Simulation summary

Calculations on a Zn atom (bonded to 5 O; 2.48 Å from the defect) at interstitial H (charge -1; as a hydroxyl; nearest metals Ga at 2.4 Å, Zn at 2.5 Å, In at 3.1 Å, Ga at 3.4 Å and Zn at 3.6 Å) in amorphous InGaZnO4 of low density (5.53 g/cm³) with HSE06 on r²SCAN geometries (remark: such values missed their lab check; a learned potential made the glass; metals trap two of the electrons, and in HSE06 such forms are almost never as stable as charge +1; includes a lasting rearrangement of the glass) yield a zinc-67 quadrupolar coupling C_Q of -17.7 MHz.

Calculations on a Zn atom (bonded to 4 O at 1.84 to 2.12 Å) in amorphous In-Ga-Zn oxide (In:Ga:Zn = 1:3:2) (defect-free, quenched sample 7) with r2SCAN (remark: such values missed their lab check; a learned potential made the glass) yield a zinc-67 quadrupolar coupling C_Q of -33.8 MHz and a quadrupolar asymmetry of 0.23.

Calculations on a Zn atom (bonded to 4 O; 3.12 Å from the defect) at an O vacancy (charge +2; the missing O was bonded to 1 Ga and 3 Zn; nearest metals Zn at 1.9 Å, Zn at 2.4 Å, Ga at 2.8 Å, Zn at 3.0 Å and Zn at 3.1 Å) in a-InGaZnO (In:Ga:Zn = 1:3:6) with r2SCAN (remark: such values missed their lab check; a learned potential made the glass) yield a zinc-67 quadrupolar coupling C_Q of 24.8 MHz and a quadrupolar asymmetry of 0.33.

With HSE06 on r²SCAN geometries, we obtain for a Zn atom (bonded to 4 O; 3.37 Å from the defect) at an O vacancy (charge 0; the missing O was bonded to 2 In, 1 Ga and 1 Zn; nearest metals In at 1.9 Å, In at 2.2 Å, Ga at 2.4 Å, Zn at 3.0 Å and Zn at 3.4 Å) in a-InGaZnO (In:Ga:Zn = 2:1:3) (remark: such values missed their lab check; a learned potential made the glass; includes a lasting rearrangement of the glass) a zinc-67 quadrupolar coupling C_Q of 21.4 MHz.

Calculations on a Zn atom (bonded to 4 O; 3.14 Å from the defect) at an O vacancy holding two H (charge 0; as two H on metals; the missing O was bonded to 2 In and 2 Zn; nearest metals Zn at 2.0 Å, In at 2.1 Å, In at 2.2 Å, Zn at 2.5 Å and Zn at 3.4 Å) in amorphous In-Ga-Zn oxide (In:Ga:Zn = 2:1:1) with LAK on r²SCAN geometries (remark: such values missed their lab check; a learned potential made the glass) yield a zinc-67 quadrupolar coupling C_Q of -15.7 MHz.

With HSE06 on r²SCAN geometries, we obtain for a Zn atom (bonded to 4 O; 3.90 Å from the defect) at interstitial H (charge +1; as a hydroxyl; nearest metals In at 2.6 Å, In at 2.6 Å, Zn at 2.7 Å, Zn at 2.8 Å and Zn at 3.0 Å) in amorphous oxide of In and Zn in the atomic ratio 2:1 (remark: such values missed their lab check; a learned potential made the glass; includes a lasting rearrangement of the glass) a zinc-67 quadrupolar coupling C_Q of -22.4 MHz.

Calculations on a Zn atom (bonded to 4 O; 2.94 Å from the defect) at an O vacancy holding one H (charge +1; as H on metal; the missing O was bonded to 1 In and 3 Zn; nearest metals Zn at 1.6 Å, Zn at 2.3 Å, In at 2.3 Å, Zn at 2.9 Å and Zn at 3.6 Å) in amorphous In-Zn oxide (In:Zn = 1:2) with LAK on r²SCAN geometries (remark: such values missed their lab check; a learned potential made the glass; includes a lasting rearrangement of the glass) yield a zinc-67 quadrupolar coupling C_Q of -31.0 MHz.

With r2SCAN, we obtain for a Zn atom (bonded to 4 O; 3.76 Å from the defect) at an O vacancy holding one H (charge -1; as H on metal; the missing O was bonded to 1 In, 1 Ga and 2 Zn; nearest metals Zn at 1.9 Å, Ga at 1.9 Å, Zn at 2.4 Å, In at 3.2 Å and Ga at 3.4 Å) in amorphous In-Ga-Zn oxide (In:Ga:Zn = 3:1:2) (remark: such values missed their lab check; a learned potential made the glass; it may ionize in a larger cell; metals trap two of the electrons, and in HSE06 such forms are almost never as stable as charge +1) a zinc-67 quadrupolar coupling C_Q of 26.8 MHz and a quadrupolar asymmetry of 0.32.

Calculations on a Zn atom (with a share of the trapped electrons; neighbours O at 1.93 and 2.03 Å; nearest metal Zn at 2.42 Å; 1.53 Å from the defect) at an O vacancy (charge 0; the missing O was bonded to 1 In and 3 Zn; nearest metals Zn at 1.5 Å, Zn at 1.7 Å, Zn at 1.8 Å, In at 2.3 Å and Zn at 3.3 Å) in a-InGaZnO (In:Ga:Zn = 1:1:4) with HSE06 on r²SCAN geometries (remark: such values missed their lab check; a learned potential made the glass) yield a zinc-67 quadrupolar coupling C_Q of 40.2 MHz and a quadrupolar asymmetry of 0.57.

Calculations on a Zn atom (bonded to 4 O; 3.69 Å from the defect) at an O vacancy (charge 0; the missing O was bonded to 2 Ga and 1 Zn; nearest metals Ga at 1.5 Å, Ga at 1.8 Å, Ga at 3.2 Å, Zn at 3.3 Å and Zn at 3.4 Å) in a-InGaZnO (In:Ga:Zn = 1:1:2) with r2SCAN (remark: such values missed their lab check; a learned potential made the glass; includes a lasting rearrangement of the glass) yield a zinc-67 quadrupolar coupling C_Q of -18.0 MHz and a quadrupolar asymmetry of 0.37.

With LAK on r²SCAN geometries, we obtain for a Zn atom (bonded to 4 O; 3.07 Å from the defect) at an O vacancy (charge 0; the missing O was bonded to 2 In and 2 Zn; nearest metals In at 1.4 Å, Zn at 1.8 Å, Zn at 2.6 Å, In at 2.6 Å and Zn at 3.1 Å) in amorphous In-Ga-Zn oxide (In:Ga:Zn = 5:1:3) (remark: such values missed their lab check; a learned potential made the glass) a zinc-67 quadrupolar coupling C_Q of 17.1 MHz.

With HSE06 on r²SCAN geometries, we obtain for a Zn atom (bonded to 5 O; to 4 O without the defect; 3.62 Å from the defect) at an O vacancy holding two H (charge 0; as two H on metals; the missing O was bonded to 1 In, 2 Ga and 1 Zn; nearest metals Ga at 1.8 Å, Ga at 2.1 Å, In at 2.1 Å, Zn at 2.6 Å and Zn at 3.6 Å) in a-InGaZnO (In:Ga:Zn = 1:2:1) (remark: such values missed their lab check; a learned potential made the glass; the sign means little, as η is near 1) a zinc-67 quadrupolar coupling C_Q of -23.1 MHz.

With LAK on r²SCAN geometries, we obtain for a Zn atom (bonded to 4 O; 3.39 Å from the defect) at an O vacancy holding one H (charge +1; as H on metal; the missing O was bonded to 2 In, 1 Ga and 1 Zn; nearest metals In at 2.1 Å, Ga at 2.1 Å, In at 2.2 Å, Zn at 2.4 Å and Zn at 3.4 Å) in a-InGaZnO (In:Ga:Zn = 4:1:1) (remark: such values missed their lab check; a learned potential made the glass) a zinc-67 quadrupolar coupling C_Q of 24.2 MHz.

With r2SCAN, we obtain for a Zn atom (bonded to 5 O; 3.40 Å from the defect) at an O vacancy (charge +2; the missing O was bonded to 2 In and 1 Ga; nearest metals In at 2.3 Å, In at 2.3 Å, Ga at 2.4 Å, Zn at 2.6 Å and Zn at 3.4 Å) in a-InGaZnO (In:Ga:Zn = 4:2:3) (remark: such values missed their lab check; a learned potential made the glass) a zinc-67 quadrupolar coupling C_Q of 13.0 MHz and a quadrupolar asymmetry of 0.89.

Calculations on a Zn atom (bonded to 4 O; 4.00 Å from the defect) at an O vacancy holding two H (charge +2; as one H on metal and a hydroxyl; the missing O was bonded to 1 In and 3 Zn; nearest metals Zn at 1.9 Å, Zn at 2.2 Å, In at 2.3 Å, Zn at 2.8 Å and Zn at 3.1 Å) in amorphous oxide of In and Zn in the atomic ratio 1:5 with LAK on r²SCAN geometries (remark: such values missed their lab check; a learned potential made the glass) yield a zinc-67 quadrupolar coupling C_Q of 13.0 MHz.

Calculations on a Zn atom (bonded to 4 O; 2.97 Å from the defect) at an O vacancy holding one H (charge +1; as H on metal; the missing O was bonded to 1 In, 1 Ga and 2 Zn; nearest metals Ga at 1.8 Å, Zn at 2.0 Å, In at 2.1 Å, Zn at 2.7 Å and Zn at 3.0 Å) in a-InGaZnO (In:Ga:Zn = 5:1:6) with HSE06 on r²SCAN geometries (remark: such values missed their lab check; a learned potential made the glass) yield a zinc-67 quadrupolar coupling C_Q of 22.5 MHz.

Calculations on a Zn atom (bonded to 4 O; 3.70 Å from the defect) at interstitial H (charge +1; as a hydroxyl; nearest metals Zn at 2.4 Å, Zn at 2.4 Å, In at 2.6 Å, Zn at 2.8 Å and Zn at 2.9 Å) in amorphous In-Ga-Zn oxide (In:Ga:Zn = 3:1:1) with LAK on r²SCAN geometries (remark: such values missed their lab check; a learned potential made the glass) yield a zinc-67 quadrupolar coupling C_Q of -16.4 MHz.

Calculations on a Zn atom (bonded to 4 O at 1.90 to 2.07 Å) in amorphous oxide of Ga and Zn in the atomic ratio 2:1 (defect-free quenched configuration #2) with r²SCAN with semicore states (remark: such values missed their lab check; a learned potential made the glass) yield a zinc-67 quadrupolar coupling C_Q of -18.0 MHz.

With r²SCAN with semicore states, we obtain for a Zn atom (bonded to 4 O at 1.94 to 2.04 Å) in amorphous oxide of In and Zn in the atomic ratio 1:1 (defect-free quenched configuration #4) (remark: such values missed their lab check; a learned potential made the glass) a zinc-67 quadrupolar coupling C_Q of 15.9 MHz.

Calculations on a Zn atom (bonded to 4 O; 2.27 Å from the defect) at interstitial H (charge -1; as H on metal; nearest metals Zn at 1.7 Å, Zn at 1.9 Å, Zn at 2.3 Å, Zn at 2.8 Å and Zn at 3.0 Å) in amorphous oxide of Ga and Zn in the atomic ratio 1:1 with r2SCAN (remark: such values missed their lab check; a learned potential made the glass; usually not the lowest form at this charge; includes a lasting rearrangement of the glass) yield a zinc-67 quadrupolar coupling C_Q of -20.8 MHz and a quadrupolar asymmetry of 0.04.

Calculations on a Zn atom (bonded to 5 O; 3.84 Å from the defect) at interstitial H (charge -1; as H on metal; nearest metals Zn at 1.7 Å, Zn at 1.7 Å, Zn at 2.5 Å, Zn at 2.7 Å and Zn at 2.8 Å) in amorphous In-Zn oxide (In:Zn = 1:3) with HSE06 on r²SCAN geometries (remark: such values missed their lab check; a learned potential made the glass; usually not the lowest form at this charge) yield a zinc-67 quadrupolar coupling C_Q of 18.4 MHz.